At the harmonic transition-state theory on optB88-vdW//rev-vdW-DF2 level, the reaction Ru(C2H5)Cp(CO)2* → Ru(C2H4)Cp(CO)2* + H* on Ru(0001) precovered with 10.1 O per nm² (1.59 nm² cell) (remark: the same calculation in rev-vdW-DF2 missed its lab check on clean surfaces' barriers; may be too fast, as any rise to the separated fragments isn't counted) shows a log10 k_fwd (s⁻¹) at 200 °C of 8.8, a log10 k_fwd (s⁻¹) at 300 °C of 9.8 and a log10 k_fwd (s⁻¹) at 400 °C of 10.5.